Calculated properties

DFT-r2SCAN run on Si8C2SnGe5 [Fmm2], sheared by +0.75% between the [100] and [010] axes finished: density of states within about 0.4 eV of the Fermi energy = 0.097 states/eV per atom, ΔE vs. the undeformed cell = 0.164 meV/atom, stress in shear = 0.375 GPa
DFT (LDA) run on 9R-BaRuO3 [R-3m] finished: density of states within about 0.4 eV of the Fermi energy = 0.604 states/eV per atom
DFT (LDA) run on NbWMn4 [P-3m1] finished: density of states within about 0.4 eV of the Fermi energy = 1.380 states/eV per atom
DFT-PBEsol run on Fe3PtPdNi7 [Fmmm], Fmmm chemical order, 80% hetero-pairs finished: density of states within about 0.4 eV of the Fermi energy = 0.901 states/eV per atom, spin polarization ratio near the Fermi energy = -57.92 %, largest atomic spin magnetic moment = 3.037 μ_B, energy relative to the ordered Pmm2 structure = -1.908 meV/atom
DFT-r2SCAN run on TaNb2Ni2Al7 [Cm] finished: density of states within about 0.4 eV of the Fermi energy = 0.570 states/eV per atom
TM run on Hf3CrSe8 [P-3m1] finished: density of states within about 0.4 eV of the Fermi energy = 0.343 states/eV per atom, spin polarization ratio near the Fermi energy = 40.01 %, largest atomic spin magnetic moment = 2.801 μ_B
DFT-r2SCAN run on YLuZr6Cu4 [I4mm] finished: density of states within about 0.4 eV of the Fermi energy = 0.862 states/eV per atom
rSCAN run on TaO [I-4m2], constrained to the VO lattice finished: density of states within about 0.4 eV of the Fermi energy = 0.790 states/eV per atom
AM05 run on SrGaP2O8 [C2/m] finished: density of states within about 0.4 eV of the Fermi energy = 0.634 states/eV per atom
TM run on NbPd9Au2 [I4/mmm] finished: density of states within about 0.4 eV of the Fermi energy = 0.910 states/eV per atom
BEEF-vdW run on Co3Ni3Ge2Si4 [Pm] (remark: doubtful: the average over energy may be far from the value at the Fermi level itself, and can even change the other way) finished: density of states within about 0.4 eV of the Fermi energy = 0.563 states/eV per atom
DFT-PBEsol run on AlB7P6As2 [P3m1] finished: density of states within about 0.4 eV of the Fermi energy = 0.167 states/eV per atom
mBEEF run on Ca3Fe2O5I2 [I4/mmm] finished: density of states within about 0.4 eV of the Fermi energy = 0.188 states/eV per atom, spin polarization ratio near the Fermi energy = -58.94 %, largest atomic spin magnetic moment = 3.979 μ_B
HSEsol run on Ag2PdAuSn2 [P4/nmm] finished: density of states within about 0.4 eV of the Fermi energy = 0.275 states/eV per atom
DFT-PBEsol run on HfV8Mo2W [P3m1], at 5 GPa finished: density of states within about 0.4 eV of the Fermi energy = 0.773 states/eV per atom
r²SCAN-L run on GaAs5 [Cc], at 6 GPa finished: density of states within about 0.4 eV of the Fermi energy = 0.314 states/eV per atom